Calculated properties

Pd₂KO₃ (space group R-3m) by PBE0@PBE => theoretical Eg^dir 2.705 eV